compound  space group  system  method  result  experiment
RbTlTe  R3m, No. 160  -  MGGAC  calculated direct band gap 2.324 eV  -
Hf2CN4  P-3m1, No. 164  -2% strain applied along the [0001] axis  DD-PBE0  calculated direct band gap 3.728 eV  -
GeSb2S4  R-3m, No. 166  -  r2SCAN+rVV10  calculated direct band gap 0.591 eV  -
Sc2Se3  P-3m1, No. 164  -  mBEEF  calculated direct band gap 2.287 eV  Sc2Se3 (Fddd): band gap 2.13 eV
T2-MgAl2C2  P-3m1  -  sX-LDA  calculated direct band gap 3.570 eV  -
MgCd5ZnTe7  R3m, No. 160  -  hybrid DFT (HSE06)  calculated direct band gap 1.668 eV  -
InAl2P2Sb  I-4m2, No. 119  -  DFT (LDA)  calculated direct band gap 0.894 eV  -
InBN2  P-4m2, No. 115  pressure: 1.5 GPa  hybrid DFT (HSE06)  calculated direct band gap 2.015 eV  -
GaAl2B2N5  Imm2, No. 44  pressure: 2 GPa  DFT (r2SCAN)  calculated direct band gap 3.415 eV  -
B4N2PAs  R3m, No. 160  ε = -1.5% along [0001], all other strain components zero  optB88-vdW  calculated direct band gap 0.919 eV  -
RbLiGa2S4  I-4  +2% biaxial strain in the (100) plane  DFT (r2SCAN)  calculated direct band gap 2.844 eV  -
SnGe5S2Te4  Cm, No. 8  +1% strain applied along the [100] axis  DFT (r2SCAN)  calculated direct band gap 0.557 eV  -
S  P3_221, No. 154  +0.75% strain applied along the [0001] axis  DSH  calculated direct band gap 4.275 eV  -
K3TaSe3S  Cm  -  DFT (r2SCAN)  calculated direct band gap 3.046 eV  -
TlPF6  R-3m  -  QSGW  calculated direct band gap 11.03 eV  -
Sc2Si4O11  P-1, No. 2  -  r2SCAN+rVV10  calculated direct band gap 4.754 eV  -
Li2SnSSe2  Imm2, No. 44  -  DFT (PBEsol)  calculated direct band gap 0.888 eV  -
LiSc2TaO6  R3, No. 146  -  DFT (r2SCAN)  calculated direct band gap 4.800 eV  -
GeIBr2  C2/m, No. 12  pressure: 6 GPa  RS-DDH  calculated direct band gap 3.347 eV  -
InBNP  P3m1, No. 156  pressure: 7.5 GPa  DFT (r2SCAN)  calculated direct band gap 0.210 eV  -
MgBiO3  R-3, No. 148  -1% isotropic strain within the (10-10) plane  HISS  calculated direct band gap 3.268 eV; strain energy per atom 2.252 meV atom⁻¹; half-trace of the in-plane stress tensor (compression negative) -2.799 GPa  -
Cs3RbTe2  P-4m2, No. 115  -1.5% isotropic strain within the (001) plane  DFT (r2SCAN)  calculated direct band gap 2.207 eV  -
B2NAs  P-4m2, No. 115  pressure: 2.5 GPa  GW (G₀W₀@r2SCAN)  calculated direct band gap 0.836 eV  -
CdZn3S3Te  P3m1, No. 156  pressure: 1 GPa  DFT (r2SCAN)  calculated direct band gap 0.690 eV  -
GaAlN2  Pmmn  at 4 GPa  DFT (r2SCAN)  calculated direct band gap 3.230 eV  -
Ga2AlAs3  I-4m2, No. 119  -  N12  calculated direct band gap 0.945 eV  -
Ba2SeH2  P-3m1, No. 164  pressure: 8 GPa  WC  calculated direct band gap 1.789 eV  -
GeSi3  P-6m2, No. 187  -  DFT (LDA)  calculated direct band gap 0.824 eV  -
K2NiF4-type Ca2SiO4  I4/mmm, No. 139  under +3% shear between [001] and [100]  hybrid DFT (HSE06)  calculated direct band gap 6.949 eV; strain energy per atom 3.314 meV atom⁻¹; shear stress τ 3.346 GPa  -
Sn2GeSSe5  P3m1, No. 156  -  HSE12  calculated direct band gap 1.308 eV  -
Pb2Ge3S2Se3  R3m, No. 160  pressure: 0.5 GPa  DFT (r2SCAN)  calculated direct band gap 0.546 eV  -
Ag2CdSnBr6  R3  on the lattice of Na2CdSnBr6  Hartree-Fock  calculated direct band gap 9.227 eV  -